First-principles data

When TlCoCl3 [P63/mmc] is calculated with r2SCAN+rVV10, the enthalpy of formation is -1.14 eV per atom.
When MnLiRbI$_4$ [I$\bar{4}$] is calculated with r2SCAN+U, the enthalpy of formation is -1.23 eV per atom.
When LaYbAs [P4/nmm] is calculated with r2SCAN+rVV10, the enthalpy of formation is -1.14 eV per atom.
We ran DFT (r2SCAN) on Ru2VGa [R-3m] (no spin) and found that its enthalpy of formation is -0.48 eV per atom.
When YAgSn2Se4 [Cmmm] is calculated with DFT (r2SCAN), the enthalpy of formation is -0.89 eV per atom.
We ran DFT (r2SCAN) on Mn$_2$CaSi$_2$C [P4/mmm] and found that its enthalpy of formation is -0.27 eV per atom.
When CrCo$_2$Te$_4$ [C2/m] is calculated with DFT (r2SCAN), the enthalpy of formation is -0.20 eV per atom.
We ran DFT (PBE) on FeAl3 [P42/mnm] and found that its enthalpy of formation is -0.32 eV per atom. In experiments on FeAl3 (C2/m), the formation enthalpy is -27 kcal/mol (298 K).
We ran DFT (r2SCAN) on scandium tantalate (ScTaO$_4$) [P$\bar{1}$] and found that its enthalpy of formation is -3.47 eV per atom.
We ran DFT (r2SCAN) on Mg2Ti3NbSn2 [Pmm2] and found that its enthalpy of formation is -0.17 eV per atom.
When Ni$_5$La$_2$H$_8$ [P321] is calculated with DFT (PBEsol), the enthalpy of formation is -0.40 eV per atom.
When Tl$_4$SmLi$_2$ [Pmma] is calculated with DFT (r2SCAN), the enthalpy of formation is -0.28 eV per atom.
When Co$_3$Mn [R$\bar{3}$m] is calculated with DFT (r2SCAN), the enthalpy of formation is -0.07 eV per atom.
When CdLi$_2$SiSe$_2$S$_2$ [Pmn2$_1$] is calculated with DFT (r2SCAN), the enthalpy of formation is -1.06 eV per atom.
When triuranium silicide (U$_3$Si) [Cmcm] is calculated with DFT (PBE), the enthalpy of formation is -0.04 eV per atom. Experimentally, U3Si (I4/mcm) has a formation enthalpy of -22 kcal/mol (298 K).
When VRbI$_3$ [P6$_3$/mmc] is calculated with DFT (r2SCAN), the enthalpy of formation is -1.21 eV per atom.
When RbBe2F5 [P321] is calculated with DFT (r2SCAN), the enthalpy of formation is -3.44 eV per atom.
We ran DFT (PBE) on PtCoF$_6$ [R$\bar{3}$] and found that its enthalpy of formation is -1.53 eV per atom.
We ran DFT (PBE) on Cs2HfTe3 [C2/c] and found that its enthalpy of formation is -1.04 eV per atom.
When NiCuCl$_3$ [R$\bar{3}$c] is calculated with DFT (r2SCAN), the enthalpy of formation is -0.81 eV per atom.
When Be$_{13}$Gd [Fm$\bar{3}$c] is calculated with r2SCAN+rVV10, the enthalpy of formation is -0.19 eV per atom.
When manganese phosphorus trisulfide (MnPS$_3$) [C2/m] is calculated with r2SCAN+rVV10, the enthalpy of formation is -0.67 eV per atom.
We ran DFT (r2SCAN) on PdCrO4 [Cmcm] and found that its enthalpy of formation is -1.31 eV per atom.
We ran DFT (PBEsol) on sodium orthoborate (Na$_3$BO$_3$) [P$\bar{1}$] and found that its enthalpy of formation is -1.97 eV per atom.
When SiOS [Cmc21] is calculated with r2SCAN+D4, the enthalpy of formation is -1.87 eV per atom.
We ran r2SCAN+U+rVV10 on MoVRbF$_6$ [Pmmm] and found that its enthalpy of formation is -2.92 eV per atom.
We ran DFT (r2SCAN) on TcCrLa$_2$O$_8$ [P$\bar{1}$] and found that its enthalpy of formation is -2.55 eV per atom.
When BeLuGe [P6$_3$/mmc] is calculated with DFT (r2SCAN), the enthalpy of formation is -0.68 eV per atom.
When InKI$_4$ [I4$_1$/amd] is calculated with DFT (r2SCAN), the enthalpy of formation is -1.00 eV per atom.
We ran r2SCAN+rVV10 on PbCr2S4 [P2/m] and found that its enthalpy of formation is -0.90 eV per atom.
When BaZn2P2 [I4/mmm] is calculated with DFT (PBE), the enthalpy of formation is -0.69 eV per atom.
We ran DFT (r2SCAN) on Sc$_5$Eu$_2$O$_9$ [C2/m] and found that its enthalpy of formation is -3.58 eV per atom.